Computed values

Compound  Symmetry  Method  Remark  Formation energy per atom [eV/atom]
ordered PbHf$_{0.5}$Ti$_{0.5}$O$_3$  P4/mmm  WC  doubtful: it includes the strain energy of another functional's geometry  -2.56
hafnium tin oxide (HfSnO$_4$)  P$\bar{4}$m2  PBE  doubtful: it includes the strain energy of another functional's geometry  -2.49
Ba$_3$Fe$_3$Al$_2$ intermetallic  P6$_3$/mmc  PBE  -  0.16
AgCu$_2$Sn intermetallic  F$\bar{4}$3m  PET-OMAD-S (machine-learned potential)  -  0.11